First-principles data

- antipolar orthorhombic (Pbca) HfO2 with Sc on 9.38% of the cation sites and V on 9.38% of the cation sites, stress-free, one quasi-random Hf26Sc3V3O64 cell: r2SCAN+rVV10 effective number of nearest neighbors of Sc 6.7, average bond length l_av of Sc 2.154 angstrom, effective number of nearest neighbors of Hf 6.8, average bond length l_av of Hf 2.126 angstrom, effective number of nearest neighbors of V 5.2, average bond length l_av of V 1.903 angstrom